bare AlN(101̄0), reaction In (adatom) + Al (top layer) → In (top layer) + Al (adatom) (an adatom's exchange into the top layer), 1.23 nm² surface cell / rev-vdW-DF2//r2SCAN+rVV10 (remark: not checked against measurements) / reaction energy 2.17 eV
diamond(111), with one H on each top C atom, reaction C-H* + MoO2Cl2 → C-MoO2Cl* + HCl (ligand exchange on a hydrogen-ended surface), 0.88 nm² surface cell / rev-vdW-DF2//r2SCAN+rVV10 (remark: not checked against measurements) / adsorption energy before reaction (negative if bound) -0.34 eV / reaction energy (from the separated reactants to the separated products) 1.70 eV / reaction energy (from the separated reactants to the adsorbed products, before desorption) 1.41 eV / desorption energy of the gaseous product 0.28 eV
wurtzite AlN with B on 16.7% of the cation sites, (0001) film at 0% biaxial strain, one quasi-random Al40B8N48 cell, single domain / r2SCAN (remark: the same calculation in r2SCAN+rVV10 missed its lab check) / piezoelectric constant d33,f of a clamped film (along its normal) 2.76 pm/V
non-crystalline InGaZnO₄ formed by cooling at 3 kelvin per picosecond, O atom (bonded to 4 In at 2.21 to 2.28 Å), defect-free, melt-quenched sample 7 / LAK on r2SCAN geometries (remark: such values missed their lab check; a learned potential made the glass) / quadrupole coupling C_Q of ¹⁷O 2.46 MHz
reaction Ru(C2H5)Cp(CO)2* → Ru(C2H4)Cp(CO)2* + H* on Ru(10-15) / optB88-vdW//rev-vdW-DF2 (remark: this method puts whole depositions too far uphill) / reaction energy (each species adsorbed separately) -1.29 eV
zincblende AlN with 8.33% of the cations replaced by Hf and 8.33% of the anions by C, fully relaxed, single Al₄₄Hf₄C₄N₄₄ SQS / r2SCAN (remark: not checked against measurements) / energy relative to the wurtzite phase 75.2 meV per formula unit
Co(PF₃)₃* → Co(PF₃)₂* + PF₃* on Co/Si-terminated CoSi(100) / harmonic transition-state theory on optB88-vdW//rev-vdW-DF2 (remark: the same calculation in rev-vdW-DF2 missed its lab check on barriers; a bond is so stretched that an adsorbate may be little more than its pieces; no saddle, as the path falls straight to the products) / log10 of the backward rate constant in s⁻¹ (300 °C, per site at unit coverages) 1.1
hydroxylated α-Al₂O₃(0001) slab carrying 15.3 bridging OH groups per square nanometer of surface, C atom (in C7H9Ru; bonded to 3 H and C) of the adsorbed product of the step O-H* + Ru(EtCp)2 → O-Ru(EtCp)* + EtCpH, surface coverage 0.73 nm⁻² / r2SCAN+rVV10 (remark: the product may have lower forms) / bond length C-H 1.09 Å / bond length C-C 1.52 Å / height above the adsorbate-free surface's top heavy atom 3.1 Å